Simulation summary

At the r2SCAN+rVV10 level, Bi2Ca3O (No. 63) shows a magnetic moment of 0.00 μ_B/atom. At the DFT (r2SCAN) level, CoFe5GaGe (No. 123) shows a magnetic moment of 1.86 μ_B/atom. At the r2SCAN+rVV10 level, Ag2Be2SnS5 (P21) shows a density of 4.26 g/cm^3, an E_hull (compound itself excluded from the hull) of 85 meV per atom and a cohesive energy of 3.91 eV/atom. According to DFT (r2SCAN), the (201) surface of FeNi2Pt2 (P4/m) has a surface energy per unit area of 2.15 J/m².